| compound | symmetry | method | remark | ΔE$_{f}$ [eV/atom] |
|---|---|---|---|---|
| AgMgAsS$_{4}$ | I$\bar{4}$ | r2SCAN | - | -0.54 |
| CoRhPt$_{4}$Al$_{6}$ | I4/mmm | PET-OMat-S (machine-learned potential) | - | -0.90 |
| RhSi$_{2}$ | Fm$\bar{3}$m | PBEsol | - | -0.56 |
| hafnium triselenide | P2$_{1}$/m | rVV10 | - | -0.95 |
| PbSn3Se2S2 | Cmmm | r2SCAN | - | -0.46 |
| SnPb$_{2}$O$_{4}$ | P1 | r²SCAN+rVV10 | - | -1.38 |
| BaPbF$_{2}$Br$_{2}$ | P4mm | PET-MAD-S 1.6 (machine-learned potential) | - | -2.72 |
| Ta$_{2}$TiN$_{3}$ | Cm | r2SCAN | - | -1.41 |
| Ge$_{7}$C | Cm | rVV10 | doubtful: it includes the strain energy of another functional's geometry | 0.37 |
| Ga2Al4P3As3 | P-4m2 | SOGGA | - | -0.37 |
| LaYS$_{2}$ | P4/mmm | rev-vdW-DF2 | - | -2.23 |
| Nb$_{2}$Fe | P$\bar{3}$m1 | RPA@r²SCAN | - | 0.01 |